Relaxed structures from a DFT study of interstitial H near the interface of Si2N2O on Si(001)

They can include metastable forms and reference structures, such as a clean host or a free molecule. Learned potentials proposed many of the starting structures, and made any amorphous part.

A periodic cell (H9N50O25Si161, charge -1), relaxed in r2SCAN:
245
Lattice="11.5491 0 0 0 11.5491 0 -0.0578 0.2343 28.0609" pbc="T T T"
O 7.359 7.481 0.112
N 11.325 0.229 0.169
N 3.502 3.334 0.365
Si 9.489 3.906 0.726
Si 6.536 11.483 0.67
Si 1.379 0.335 0.893
Si 5.103 3.701 0.922
Si 5.893 7.635 0.869
Si 1.369 7.774 0.913
Si 9.699 0.098 0.983
Si 10.481 7.808 0.991
Si 2.077 4.024 1.147
Si 1.898 9.814 2.038
Si 5.815 1.81 2.102
Si 9.623 5.871 2.077
Si 5.962 9.648 2.099
Si 5.586 5.712 2.185
Si 9.757 9.675 2.248
Si 9.524 2.059 2.253
Si 1.67 2.087 2.413
Si 1.924 5.984 2.366
Si 7.645 5.816 3.443
Si 3.897 9.762 3.374
Si 3.807 1.918 3.482
Si 7.622 1.988 3.591
Si 11.474 5.777 3.595
Si 7.787 9.621 3.566
Si 0.093 9.752 3.611
Si 11.359 2.044 3.742
Si 3.827 5.931 3.688
Si 3.829 0.048 4.882
Si 3.833 3.883 4.865
Si 7.671 3.94 4.892
Si 7.682 7.707 4.907
Si 11.536 7.77 4.908
Si 3.865 7.902 4.906
Si 7.698 11.581 4.909
Si 11.513 0.077 5.009
Si 11.476 3.951 5.046
Si 5.743 3.941 6.244
Si 1.926 0.074 6.292
Si 5.756 0.061 6.252
Si 1.928 3.899 6.268
Si 9.541 3.941 6.333
Si 1.925 7.791 6.264
Si 5.765 7.809 6.288
Si 9.608 7.756 6.285
Si 9.58 11.597 6.33
Si 1.923 2 7.647
Si 5.761 2.011 7.6
Si 1.941 5.835 7.604
Si 5.73 5.852 7.624
Si 9.584 1.997 7.657
Si 9.592 5.852 7.678
Si 1.9 9.701 7.652
Si 5.76 9.724 7.658
Si 9.58 9.676 7.678
Si -0.019 2.004 8.991
Si 3.849 2.025 8.988
Si 7.659 2.005 8.999
Si 0.013 5.81 8.975
Si 3.823 5.826 9.007
Si 7.649 5.857 9.002
Si -0.017 9.693 9.017
Si 3.829 9.716 9.018
Si 7.659 9.719 9.041
Si 0.008 7.727 10.325
Si 3.826 7.758 10.334
Si -0.016 0.096 10.359
Si 3.837 0.128 10.362
Si 7.66 0.111 10.389
Si -0.002 3.908 10.386
Si 3.819 3.911 10.405
Si 7.667 3.924 10.362
Si 7.644 7.772 10.358
Si 9.614 7.733 11.637
Si 9.608 0.1 11.712
Si 1.914 0.17 11.722
Si 5.759 3.904 11.745
Si 9.597 3.915 11.722
Si 5.721 7.739 11.713
Si 1.921 7.76 11.702
Si 5.735 0.126 11.759
Si 1.896 3.901 11.807
Si 1.907 9.749 12.957
Si 5.684 9.689 13.004
Si 9.631 9.658 12.953
Si 9.632 2.005 13.114
Si 5.761 5.813 13.098
Si 1.927 5.867 13.118
Si 9.582 5.857 13.053
Si 5.75 2.039 13.193
Si 1.889 2.003 13.259
Si 7.669 9.545 14.21
Si 0.007 9.797 14.291
Si 11.494 5.981 14.395
Si 3.757 9.698 14.366
Si 7.736 1.949 14.502
Si 3.874 5.795 14.494
Si 7.682 5.784 14.465
Si 3.853 2.018 14.639
Si 11.454 2.045 14.626
Si 7.664 11.38 15.588
Si 3.766 7.777 15.712
Si 7.604 7.753 15.742
Si 0.017 7.972 15.685
Si -0.001 4.159 15.837
Si 7.82 3.891 15.896
Si 3.862 11.508 15.863
Si 11.389 11.518 15.879
Si 3.812 3.993 16.069
H 1.85 1.913 16.475
Si 9.577 8.223 16.9
Si 5.856 10.696 16.894
Si 1.841 0.477 16.977
Si 1.885 7.827 17.13
Si 5.636 8.172 17.053
Si 5.893 3.674 17.223
Si 9.37 11.127 17.164
Si 9.739 4.423 17.309
Si 1.793 4.605 17.342
O 9.295 1.009 18.012
N 1.686 6.233 18.039
N 2.005 9.259 17.992
N 9.104 9.595 18.043
N 6.083 2.201 18.268
H 10.062 3.35 18.274
O 5.321 7.268 18.433
Si 9.78 6.586 18.463
O 1.499 3.528 18.56
N 6.303 4.698 18.624
Si 6.152 0.501 18.725
N 1.871 0.723 18.685
N 8.266 7.158 19.088
Si 5.496 5.981 19.426
Si 8.854 1.465 19.492
Si 1.74 2.249 19.508
Si 6.642 3.272 19.507
Si 8.306 8.854 19.471
Si 1.695 9.398 19.605
N 4.849 11.218 19.59
Si 3.287 0.326 19.7
Si 1.123 6.535 19.687
N 11.022 7.024 19.654
N 7.498 0.485 19.877
H 7.921 6.678 19.915
O 6.817 9.388 19.93
N 3.386 2.039 20.032
N 8.243 3.024 19.974
N 4.111 5.136 20.021
O 0.116 9.637 20.015
N 2.097 7.865 20.392
O 10.125 1.188 20.46
N 2.531 10.59 20.589
Si 4.128 3.413 20.699
Si 10.872 8.406 20.707
Si 5.494 10.006 20.731
N 1.331 5.307 20.819
O 6.275 6.474 20.834
O 5.728 3.135 20.86
N 9.245 8.801 20.932
N 0.81 2.502 21.006
Si 2.994 5.486 21.257
N 4.723 8.584 21.442
Si 7.482 0.333 21.59
Si 10.837 2.081 21.616
Si 8.419 3.268 21.691
O 10.028 3.503 21.818
Si 1.347 3.918 21.829
Si 3.062 8.118 21.819
N 3.065 3.892 21.908
N 6.014 11.129 21.98
H 7.677 4.438 22.139
Si 5.908 7.453 22.106
O -0.032 8.195 22.194
Si 2.406 10.764 22.251
N 8.703 10.977 22.342
N 8.025 1.769 22.496
Si 8.692 9.291 22.471
N 3.053 6.577 22.552
N 7.175 8.474 22.742
O 3.591 11.718 22.725
O 1.065 11.419 22.834
N 2.584 9.259 22.992
Si 5.113 0.311 23.208
N 10.741 1.42 23.232
Si 9.125 0.715 23.41
N 5.162 2.024 23.383
H 6.044 2.517 23.396
N 0.81 4.268 23.479
N 5.384 6.385 23.476
H 6.783 8.839 23.612
Si 11.101 8.079 23.75
Si 0.809 1.074 23.888
O 7.951 6.067 23.876
N 9.732 9.128 23.918
N 2.198 2.116 23.973
Si 3.777 5.968 24.007
N 10.536 6.502 23.959
Si 3.874 2.601 24.302
N 3.501 4.307 24.469
Si 11.321 5.112 24.458
Si 6.528 5.966 24.617
Si 2.196 9.368 24.641
Si 1.895 3.665 24.685
Si 9.21 5.945 24.836
N 5.395 11.347 24.81
N 0.88 8.224 24.857
N 8.511 11.563 24.91
N 9.873 4.356 25.035
H 1.788 10.703 24.958
H 5.202 10.401 25.115
O 6.558 4.462 25.227
Si 9.2 10.032 25.28
N 3.209 6.777 25.431
O 0.563 0.713 25.457
O 3.463 9.298 25.734
O 6.432 7.1 25.793
N 0.65 5.557 25.918
Si 1.51 6.995 25.891
N 4.123 2.068 25.975
Si 5.41 0.962 26.065
N 6.854 1.947 26.148
O 8.073 9.188 26.114
N 9.786 1.735 26.33
O 8.915 6.681 26.258
O 10.405 10.488 26.288
Si 8.251 0.976 26.368
N 1.626 3.245 26.352
Si 10.972 0.475 26.543
Si 9.758 3.429 26.456
Si 6.871 3.615 26.599
Si 7.698 7.702 26.612
Si 3.555 7.951 26.653
Si 2.941 2.435 27.15
Si 0.79 4.425 27.274
N 8.363 3.875 27.374
N 1.994 7.692 27.402
O 5.445 11.642 27.455
O 5.777 4.235 27.577
H 10.026 8.186 27.639
N 10.784 3.97 27.711
O 4.719 8.037 27.737
O 2.407 1.014 27.794
N 8.137 0.283 28.007

A periodic cell (H9N50O25Si161, charge -1), relaxed in r2SCAN:
245
Lattice="11.5491 0 0 0 11.5491 0 -0.0578 0.2343 28.0609" pbc="T T T"
O 7.348 7.477 0.107
N 11.322 0.23 0.169
N 3.496 3.336 0.357
Si 9.488 3.911 0.722
Si 6.53 11.487 0.674
Si 1.377 0.336 0.892
Si 5.095 3.701 0.923
Si 5.882 7.634 0.864
Si 1.363 7.771 0.907
Si 9.695 0.099 0.985
Si 10.475 7.808 0.992
Si 2.07 4.024 1.14
Si 1.894 9.811 2.039
Si 5.809 1.812 2.106
Si 9.617 5.871 2.079
Si 5.955 9.647 2.097
Si 5.576 5.713 2.184
Si 9.52 2.062 2.251
Si 9.752 9.675 2.251
Si 1.667 2.087 2.411
Si 1.917 5.982 2.364
Si 7.637 5.816 3.444
Si 3.892 9.759 3.379
Si 3.802 1.919 3.485
Si 7.618 1.99 3.591
Si 11.468 5.777 3.598
Si 7.779 9.619 3.568
Si 0.087 9.75 3.615
Si 11.355 2.043 3.742
Si 3.82 5.93 3.691
Si 3.823 0.047 4.885
Si 3.827 3.883 4.869
Si 7.664 3.939 4.894
Si 7.675 7.705 4.911
Si 11.529 7.767 4.916
Si 3.86 7.898 4.915
Si 7.691 11.582 4.911
Si 11.506 0.077 5.013
Si 11.471 3.948 5.048
Si 1.92 0.073 6.296
Si 5.751 0.062 6.258
Si 1.922 3.897 6.272
Si 5.736 3.94 6.25
Si 9.534 3.936 6.333
Si 1.918 7.788 6.273
Si 5.762 7.805 6.3
Si 9.597 7.75 6.293
Si 9.571 11.596 6.335
Si 5.755 2.012 7.611
Si 1.934 5.83 7.613
Si 5.728 5.845 7.638
Si 1.917 1.999 7.653
Si 9.574 1.998 7.667
Si 9.58 5.84 7.682
Si 1.894 9.701 7.657
Si 5.755 9.725 7.666
Si 9.569 9.675 7.682
Si 3.841 2.024 8.997
Si 7.65 2.008 9.017
Si 11.524 2 8.997
Si 0.001 5.802 8.976
Si 3.817 5.824 9.019
Si 7.646 5.838 9.023
Si 3.823 9.717 9.025
Si 11.522 9.69 9.018
Si 7.653 9.721 9.054
Si 0.003 7.72 10.318
Si 3.82 7.759 10.342
Si -0.022 0.091 10.363
Si 3.83 0.129 10.372
Si 7.651 0.117 10.409
Si -0.009 3.903 10.394
Si 3.812 3.909 10.418
Si 7.655 3.91 10.411
Si 7.635 7.764 10.36
Si 9.61 7.73 11.628
Si 9.608 0.104 11.726
Si 1.903 0.154 11.726
Si 5.718 7.744 11.72
Si 1.907 7.771 11.7
Si 5.723 0.121 11.778
Si 1.887 3.904 11.816
Si 5.73 3.892 11.793
Si 9.608 3.893 11.759
Si 9.619 9.653 12.945
Si 1.936 9.742 12.975
Si 5.653 9.683 13.015
Si 5.735 5.827 13.12
Si 1.927 5.88 13.117
Si 9.576 5.86 13.051
Si 1.889 1.995 13.249
Si 5.706 2.015 13.242
Si 9.647 1.981 13.178
Si 7.654 9.547 14.195
Si 0.003 9.826 14.264
Si 11.492 5.994 14.386
Si 3.764 9.85 14.415
Si 7.719 1.936 14.523
Si 3.848 5.839 14.532
Si 7.678 5.78 14.458
Si 3.78 2.008 14.69
Si 11.513 2.037 14.685
Si 7.659 11.363 15.596
Si 7.593 7.75 15.722
Si 3.767 7.873 15.694
Si -0.023 8.003 15.66
Si 0.002 4.189 15.845
Si 7.816 3.894 15.892
Si 11.421 11.486 15.931
Si 3.807 4.016 16.08
Si 3.847 11.678 16.199
Si 9.552 8.229 16.898
Si 5.882 10.649 16.907
Si 5.649 8.174 17.048
Si 1.855 7.877 17.075
Si 5.899 3.672 17.224
Si 9.363 11.129 17.162
Si 9.733 4.425 17.31
Si 1.801 4.643 17.327
Si 1.782 11.118 17.275
H 3.999 1.18 17.365
O 9.298 1.012 18.015
N 1.683 6.308 18.025
N 1.867 9.443 17.987
N 9.106 9.596 18.052
N 6.147 2.205 18.255
H 10.061 3.358 18.28
O 5.317 7.27 18.427
O 1.47 3.512 18.498
Si 9.765 6.59 18.453
N 6.312 4.701 18.626
Si 6.165 0.499 18.705
N 1.815 0.644 18.662
N 8.257 7.161 19.09
Si 1.688 2.205 19.427
Si 5.498 5.982 19.415
Si 8.848 1.468 19.493
Si 6.653 3.274 19.505
Si 8.295 8.858 19.471
N 11.017 7.057 19.639
N 4.856 11.23 19.593
Si 3.303 0.358 19.657
Si 1.112 6.565 19.673
Si 1.65 9.464 19.687
N 7.499 0.487 19.883
H 7.915 6.679 19.916
O 6.813 9.39 19.941
N 3.34 2.058 19.957
N 8.248 3.03 19.99
N 4.1 5.143 19.987
O 0.078 9.672 20.063
N 2.102 7.915 20.338
O 10.114 1.182 20.466
Si 4.103 3.413 20.642
N 2.547 10.626 20.597
Si 10.841 8.406 20.722
Si 5.498 10.025 20.733
O 5.695 3.117 20.83
N 1.332 5.327 20.785
O 6.261 6.477 20.831
N 9.222 8.793 20.944
N 0.788 2.509 20.955
Si 2.996 5.479 21.236
N 4.723 8.598 21.432
Si 7.486 0.341 21.592
Si 10.833 2.083 21.609
Si 8.42 3.271 21.702
O 10.029 3.507 21.827
Si 1.335 3.918 21.785
Si 3.07 8.136 21.799
N 3.053 3.884 21.87
N 6.018 11.137 21.986
H 7.665 4.434 22.147
Si 5.902 7.46 22.101
O -0.034 8.181 22.19
Si 2.42 10.785 22.264
N 8.704 10.981 22.346
N 8.025 1.773 22.505
N 3.052 6.587 22.515
Si 8.676 9.297 22.48
N 7.164 8.476 22.752
O 1.07 11.433 22.828
O 3.602 11.725 22.753
N 2.575 9.263 22.978
Si 5.129 0.322 23.219
N 10.742 1.424 23.229
Si 9.126 0.718 23.414
N 5.166 2.034 23.386
H 6.042 2.538 23.396
N 0.805 4.274 23.444
N 5.376 6.393 23.467
H 6.778 8.816 23.634
Si 11.09 8.075 23.748
Si 0.807 1.083 23.887
O 7.94 6.063 23.872
N 10.522 6.5 23.948
N 9.727 9.128 23.918
N 2.193 2.126 23.962
Si 3.768 5.978 23.986
Si 3.87 2.608 24.295
N 3.492 4.317 24.441
Si 11.311 5.105 24.432
Si 6.517 5.97 24.613
Si 2.186 9.365 24.631
Si 1.887 3.678 24.666
Si 9.201 5.941 24.831
N 0.872 8.221 24.847
N 5.409 11.354 24.818
H 1.77 10.698 24.945
N 8.512 11.565 24.913
N 9.867 4.351 25.023
H 5.211 10.41 25.122
O 6.542 4.468 25.228
Si 9.2 10.034 25.283
N 3.2 6.786 25.41
O 0.562 0.716 25.454
O 3.45 9.302 25.727
O 6.427 7.111 25.782
N 0.652 5.547 25.889
Si 1.504 6.991 25.877
N 4.119 2.076 25.968
Si 5.409 0.973 26.069
N 6.854 1.954 26.148
O 8.074 9.188 26.115
N 9.784 1.738 26.329
N 1.625 3.249 26.335
O 8.908 6.679 26.251
O 10.408 10.489 26.286
Si 8.248 0.979 26.371
Si 9.754 3.432 26.45
Si 10.971 0.478 26.543
Si 6.867 3.622 26.6
Si 7.693 7.703 26.609
Si 3.546 7.952 26.643
Si 2.934 2.438 27.142
Si 0.788 4.426 27.261
N 8.362 3.883 27.368
N 1.986 7.683 27.392
O 5.436 11.657 27.46
O 5.776 4.239 27.58
H 10.015 8.186 27.64
N 10.781 3.979 27.701
O 4.711 8.036 27.726
O 2.399 1.018 27.786
N 8.132 0.286 28.007

A periodic cell (H9N50O25Si161, net moment 1 μB), relaxed in r2SCAN:
245
Lattice="11.5491 0 0 0 11.5491 0 -0.0578 0.2343 28.0609" pbc="T T T"
O 7.353 7.465 0.107
N 11.323 0.231 0.173
N 3.498 3.329 0.364
Si 9.489 3.909 0.723
Si 6.535 11.48 0.674
Si 1.38 0.33 0.893
Si 5.099 3.695 0.924
Si 5.89 7.623 0.869
Si 1.365 7.764 0.914
Si 9.698 0.094 0.988
Si 10.479 7.8 0.993
Si 2.072 4.018 1.146
Si 1.901 9.804 2.038
Si 5.815 1.804 2.104
Si 9.624 5.863 2.081
Si 5.964 9.637 2.098
Si 5.586 5.702 2.188
Si 9.758 9.667 2.249
Si 9.526 2.057 2.252
Si 1.673 2.079 2.414
Si 1.926 5.975 2.367
Si 7.646 5.802 3.445
Si 3.901 9.747 3.376
Si 3.81 1.906 3.484
Si 7.625 1.977 3.591
Si 11.478 5.761 3.594
Si 7.788 9.606 3.567
Si 0.096 9.737 3.612
Si 11.361 2.029 3.742
Si 3.829 5.917 3.692
Si 3.838 3.868 4.868
Si 7.676 3.925 4.895
Si 7.688 7.69 4.909
Si -0.007 7.751 4.907
Si 3.873 7.885 4.913
Si 3.834 11.582 4.883
Si 7.702 11.567 4.908
Si 11.516 0.061 5.011
Si 11.482 3.934 5.046
Si 5.749 3.922 6.248
Si 1.931 0.054 6.293
Si 1.933 3.878 6.268
Si 9.548 3.919 6.333
Si 9.616 7.729 6.284
Si 1.93 7.768 6.266
Si 5.776 7.786 6.296
Si 5.763 11.593 6.254
Si 9.582 11.576 6.332
Si 1.929 1.979 7.648
Si 5.77 1.993 7.605
Si 1.947 5.811 7.607
Si 5.744 5.826 7.634
Si 9.59 1.977 7.66
Si 9.598 5.825 7.681
Si 9.589 9.647 7.672
Si 1.906 9.677 7.651
Si 5.772 9.704 7.66
Si -0.011 1.979 8.992
Si 3.856 2.001 8.988
Si 7.668 1.986 9.008
Si 0.02 5.781 8.978
Si 3.831 5.799 9.009
Si 7.664 5.817 9.018
Si -0.011 9.667 9.014
Si 3.838 9.688 9.014
Si 7.676 9.683 9.041
Si 0.009 7.7 10.32
Si 3.831 7.73 10.335
Si 3.852 0.099 10.354
Si 0.007 3.879 10.392
Si 3.829 3.884 10.408
Si 7.683 3.889 10.4
Si 7.646 7.735 10.365
Si -0.003 11.618 10.356
Si 7.695 11.629 10.378
Si 9.619 7.708 11.638
Si 1.929 0.138 11.714
Si 1.919 7.738 11.694
Si 5.719 7.68 11.721
Si 5.767 11.612 11.724
Si 9.633 11.637 11.723
Si 1.907 3.875 11.807
Si 5.756 3.858 11.767
Si 9.628 3.877 11.762
Si 9.632 9.64 12.945
Si 5.704 9.638 12.986
Si 1.914 9.721 12.955
Si 1.909 5.847 13.112
Si 5.726 5.762 13.137
Si 9.571 5.841 13.063
Si 5.806 1.95 13.16
Si 1.933 1.972 13.248
Si 9.696 1.967 13.178
Si 7.677 9.522 14.208
Si 3.779 9.653 14.343
Si 0.004 9.823 14.277
Si 11.487 5.986 14.399
Si 7.766 1.918 14.516
Si 3.805 5.736 14.534
Si 7.67 5.754 14.474
Si 3.914 1.904 14.579
Si 0.013 2.034 14.695
Si 7.666 11.352 15.592
Si 7.599 7.728 15.736
Si 3.763 7.758 15.736
Si -0.026 8.002 15.671
Si 7.814 3.869 15.906
Si 0.008 4.187 15.859
Si 3.817 11.425 15.886
Si 11.444 11.493 15.941
Si 3.775 3.825 16.122
H 2.926 2.721 16.784
Si 9.554 8.214 16.918
Si 5.851 10.675 16.896
Si 1.84 7.904 17.101
Si 5.647 8.16 17.058
Si 5.886 3.626 17.228
Si 9.367 11.116 17.17
Si 9.736 4.411 17.332
Si 1.833 11.136 17.253
Si 1.768 4.733 17.382
O 9.286 1.004 18.007
N 1.904 9.48 17.99
N 1.638 6.371 18.072
N 9.094 9.587 18.056
N 6.094 2.173 18.274
H 10.081 3.342 18.293
O 5.317 7.263 18.434
O 1.467 3.582 18.543
Si 9.761 6.584 18.485
N 1.92 0.694 18.6
N 6.285 4.678 18.618
Si 6.157 0.48 18.731
N 8.245 7.157 19.099
Si 1.717 2.243 19.421
Si 5.494 5.972 19.422
Si 8.848 1.457 19.491
Si 6.635 3.258 19.51
Si 8.283 8.854 19.482
N 4.844 11.223 19.609
Si 3.305 0.369 19.711
Si 1.088 6.595 19.73
N 10.99 7.058 19.683
Si 1.639 9.485 19.694
N 7.502 0.468 19.881
H 7.898 6.68 19.926
O 6.796 9.388 19.927
N 3.364 2.077 19.96
N 8.235 3.016 19.972
N 4.093 5.149 20.002
O 0.056 9.675 20.025
N 2.086 7.944 20.365
O 10.123 1.176 20.451
N 2.5 10.661 20.61
Si 4.109 3.429 20.669
Si 10.824 8.43 20.735
O 5.701 3.128 20.849
N 1.325 5.34 20.812
O 6.26 6.473 20.832
Si 5.498 10.017 20.751
N 0.802 2.504 20.948
N 9.204 8.806 20.952
Si 2.99 5.488 21.255
N 4.717 8.595 21.436
Si 7.489 0.339 21.598
Si 10.84 2.079 21.599
Si 8.424 3.272 21.687
O 10.035 3.505 21.793
Si 1.331 3.917 21.798
Si 3.066 8.146 21.824
N 3.048 3.892 21.884
N 6.019 11.14 21.991
H 7.68 4.444 22.125
Si 5.897 7.453 22.108
O -0.037 8.234 22.198
Si 2.411 10.798 22.286
N 8.707 10.985 22.353
N 8.029 1.777 22.494
N 3.046 6.597 22.53
Si 8.667 9.302 22.497
O 3.604 0.204 22.714
N 7.151 8.483 22.753
O 1.062 11.431 22.856
N 2.592 9.282 23
Si 5.124 0.334 23.219
N 10.743 1.435 23.223
Si 9.128 0.726 23.419
N 5.165 2.046 23.388
H 6.045 2.542 23.429
N 0.799 4.267 23.448
N 5.374 6.388 23.467
H 6.76 8.821 23.634
Si 11.089 8.089 23.758
Si 0.803 1.096 23.899
O 7.94 6.067 23.862
N 10.529 6.508 23.938
N 9.715 9.128 23.931
N 2.194 2.131 23.966
Si 3.768 5.981 23.999
Si 3.869 2.613 24.306
N 3.489 4.322 24.45
Si 11.311 5.111 24.433
Si 6.521 5.97 24.612
Si 1.884 3.683 24.678
Si 2.191 9.377 24.656
Si 9.203 5.951 24.82
N 5.392 11.36 24.814
N 0.874 8.231 24.854
N 8.509 11.574 24.914
N 9.865 4.361 25.019
H 1.78 10.713 24.968
H 5.213 10.411 25.117
O 6.547 4.47 25.227
Si 9.192 10.042 25.293
N 3.203 6.794 25.415
O 0.557 0.726 25.462
O 3.453 9.306 25.749
O 6.428 7.115 25.776
N 0.661 5.545 25.884
Si 1.506 6.994 25.881
N 4.12 2.078 25.974
Si 5.407 0.972 26.074
O 8.064 9.2 26.125
N 6.851 1.956 26.152
O 8.911 6.693 26.238
N 9.783 1.746 26.331
N 1.626 3.248 26.343
O 10.404 10.497 26.289
Si 8.247 0.986 26.377
Si 9.752 3.441 26.448
Si 10.968 0.485 26.55
Si 6.866 3.625 26.602
Si 7.692 7.708 26.608
Si 3.548 7.95 26.657
Si 2.934 2.434 27.149
Si 0.79 4.427 27.265
N 8.36 3.888 27.369
N 1.986 7.678 27.398
O 5.441 11.649 27.46
O 5.771 4.24 27.579
H 10.024 8.173 27.64
N 10.78 3.987 27.698
O 4.714 8.023 27.737
O 2.401 1.012 27.787
N 8.136 0.286 28.009

A periodic cell (H9N50O25Si161, charge +1), relaxed in r2SCAN:
245
Lattice="11.5491 0 0 0 11.5491 0 -0.0578 0.2343 28.0609" pbc="T T T"
O 7.355 7.47 0.11
N 11.324 0.23 0.174
N 3.5 3.33 0.361
Si 9.488 3.911 0.721
Si 6.535 11.481 0.675
Si 1.381 0.33 0.895
Si 5.101 3.699 0.92
Si 5.891 7.628 0.872
Si 1.364 7.767 0.912
Si 9.698 0.098 0.988
Si 10.478 7.807 0.989
Si 2.076 4.022 1.143
Si 1.901 9.808 2.036
Si 5.817 1.81 2.101
Si 9.623 5.871 2.076
Si 5.964 9.643 2.099
Si 9.526 2.063 2.249
Si 5.587 5.707 2.187
Si 9.759 9.673 2.249
Si 1.674 2.085 2.411
Si 1.925 5.981 2.365
Si 7.647 5.816 3.442
Si 3.901 9.76 3.373
Si 3.812 1.919 3.479
Si 7.626 1.992 3.587
Si 11.475 5.777 3.592
Si 7.789 9.62 3.566
Si 0.097 9.751 3.61
Si 11.362 2.044 3.737
Si 3.829 5.931 3.689
Si 3.835 0.049 4.878
Si 3.839 3.883 4.862
Si 7.677 3.941 4.89
Si 7.688 7.706 4.907
Si -0.008 7.769 4.907
Si 3.872 7.901 4.908
Si 7.704 11.584 4.904
Si 11.518 0.079 5.005
Si 11.483 3.949 5.039
Si 5.763 0.066 6.248
Si 5.749 3.943 6.24
Si 1.933 0.077 6.286
Si 9.585 0.052 6.326
Si 1.934 3.899 6.261
Si 9.551 3.94 6.325
Si 1.93 7.792 6.261
Si 5.775 7.808 6.291
Si 9.614 7.756 6.285
Si 1.931 2.002 7.641
Si 5.771 2.016 7.598
Si 1.948 5.833 7.597
Si 5.744 5.848 7.626
Si 1.907 9.705 7.645
Si 9.591 2.002 7.655
Si 9.604 5.846 7.671
Si 5.772 9.73 7.654
Si 9.588 9.681 7.673
Si -0.009 2.01 8.985
Si 3.857 2.032 8.98
Si 7.668 2.016 9
Si 0.024 5.809 8.97
Si 3.829 5.827 8.999
Si 7.67 5.842 9.001
Si -0.009 9.698 9.009
Si 3.839 9.721 9.007
Si 7.67 9.727 9.04
Si -0.008 0.103 10.35
Si 3.851 0.135 10.349
Si 0.018 7.731 10.311
Si 3.834 7.762 10.319
Si 7.666 7.766 10.334
Si 7.678 0.127 10.389
Si 0.009 3.909 10.385
Si 3.827 3.916 10.4
Si 7.683 3.919 10.388
Si 9.627 7.733 11.623
Si 5.746 0.137 11.748
Si 9.628 0.113 11.717
Si 1.927 0.179 11.703
Si 9.627 3.905 11.747
Si 5.744 7.715 11.674
Si 1.929 7.769 11.686
Si 1.908 3.916 11.804
Si 5.755 3.916 11.756
Si 5.741 9.667 12.935
Si 9.639 9.661 12.934
Si 1.918 9.763 12.937
Si 9.582 5.866 13.046
Si 5.755 5.83 13.111
Si 1.93 5.886 13.112
Si 1.905 2.007 13.244
Si 5.773 2.045 13.199
Si 9.674 1.992 13.162
Si 7.684 9.537 14.197
Si 3.818 9.67 14.273
Si 0.014 9.815 14.271
Si 11.496 5.995 14.377
Si 7.754 1.962 14.516
Si 3.856 5.834 14.513
Si 7.687 5.777 14.46
Si 3.846 2.09 14.636
Si -0.016 2.074 14.68
Si 7.675 11.381 15.563
Si 7.606 7.745 15.726
Si 3.771 7.837 15.74
Si 11.515 7.994 15.662
Si 4.152 11.51 15.663
Si 7.826 3.899 15.906
Si -0.001 4.207 15.853
Si 11.352 11.512 15.891
Si 3.82 4.042 16.099
H 2.815 11.336 16.507
Si 9.551 8.223 16.914
Si 5.93 10.664 16.936
Si 1.822 7.865 17.087
Si 5.662 8.159 17.064
Si 5.904 3.683 17.23
Si 9.327 11.122 17.177
Si 9.736 4.422 17.328
Si 1.789 4.65 17.333
Si 1.492 11.075 17.433
O 9.274 1.009 18.008
N 1.674 6.311 18.036
N 1.819 9.453 18.015
N 9.089 9.595 18.056
N 6.082 2.2 18.258
H 10.077 3.348 18.285
O 5.315 7.263 18.431
O 1.471 3.51 18.491
Si 9.765 6.584 18.472
N 6.31 4.699 18.63
Si 6.147 0.513 18.742
N 1.839 0.659 18.654
N 8.251 7.156 19.089
Si 1.689 2.229 19.449
Si 5.497 5.976 19.433
Si 8.843 1.465 19.497
Si 6.639 3.267 19.509
Si 8.287 8.848 19.49
N 4.836 11.217 19.592
Si 3.289 0.34 19.723
Si 1.105 6.551 19.698
N 11.012 7.047 19.654
Si 1.636 9.437 19.741
N 7.489 0.484 19.881
N 3.348 2.052 19.935
H 7.902 6.672 19.912
O 6.799 9.391 19.919
N 8.237 3.022 19.974
N 4.099 5.133 19.995
O 0.059 9.655 20.068
O 10.122 1.173 20.445
N 2.105 7.9 20.355
N 2.511 10.622 20.62
Si 4.105 3.406 20.655
Si 10.825 8.391 20.747
O 5.694 3.104 20.835
N 1.332 5.307 20.791
O 6.266 6.475 20.835
Si 5.498 10.009 20.751
N 0.791 2.495 20.955
N 9.207 8.779 20.956
Si 2.994 5.465 21.25
N 4.72 8.584 21.434
Si 7.484 0.336 21.6
Si 10.828 2.069 21.609
Si 8.418 3.269 21.697
O 10.03 3.499 21.798
Si 1.33 3.903 21.807
Si 3.076 8.12 21.829
N 3.049 3.865 21.872
N 6.012 11.137 21.982
H 7.668 4.438 22.132
Si 5.902 7.447 22.12
O -0.031 8.183 22.2
Si 2.413 10.776 22.3
N 8.705 10.977 22.341
N 8.029 1.769 22.493
N 3.049 6.571 22.526
Si 8.671 9.294 22.5
O 3.603 0.191 22.709
N 7.152 8.484 22.756
O 1.062 11.421 22.848
N 2.591 9.256 23
Si 5.122 0.326 23.221
N 10.74 1.42 23.224
Si 9.126 0.713 23.421
N 5.16 2.037 23.381
H 6.04 2.53 23.444
N 0.797 4.26 23.446
N 5.375 6.383 23.471
H 6.764 8.824 23.638
Si 11.09 8.072 23.765
Si 0.803 1.082 23.901
O 7.939 6.063 23.865
N 10.523 6.497 23.947
N 9.725 9.126 23.924
N 2.189 2.123 23.961
Si 3.771 5.968 24.005
Si 3.865 2.602 24.307
N 3.486 4.31 24.444
Si 11.308 5.1 24.435
Si 6.521 5.963 24.619
Si 1.88 3.675 24.683
Si 2.19 9.359 24.66
Si 9.199 5.937 24.829
N 5.393 11.351 24.812
N 0.873 8.218 24.858
N 8.507 11.562 24.911
N 9.863 4.347 25.018
H 1.783 10.701 24.952
H 5.216 10.402 25.117
O 6.545 4.459 25.222
Si 9.196 10.033 25.294
N 3.205 6.786 25.414
O 0.56 0.709 25.46
O 3.452 9.298 25.749
O 6.426 7.105 25.783
N 0.669 5.528 25.878
Si 1.508 6.98 25.885
N 4.119 2.069 25.971
Si 5.408 0.965 26.074
N 6.852 1.948 26.145
O 8.066 9.186 26.115
O 8.908 6.678 26.247
N 9.785 1.735 26.324
N 1.624 3.234 26.345
O 10.405 10.489 26.29
Si 8.247 0.978 26.376
Si 9.752 3.429 26.449
Si 10.97 0.476 26.552
Si 6.866 3.617 26.6
Si 7.692 7.699 26.612
Si 3.55 7.943 26.66
Si 2.937 2.428 27.151
Si 0.79 4.416 27.267
N 8.36 3.878 27.367
N 1.989 7.668 27.398
O 5.442 11.644 27.459
O 5.772 4.239 27.573
H 10.022 8.185 27.636
N 10.779 3.98 27.697
O 4.716 8.024 27.738
O 2.406 1.006 27.79
N 8.136 0.284 28.008
